Within DFT-HSE06, Sn_P in CaAuP [P63/mmc] (1 of 8 replaced) is found to have a computed highest occupied to lowest unoccupied eigenvalue gap of 0.000 eV.
Ca2CoNiN2 [P42/mnm] was studied in DFT-HSE06 (remark: doubtful), where its largest atomic spin magnetic moment equals 1.722 Bohr magnetons.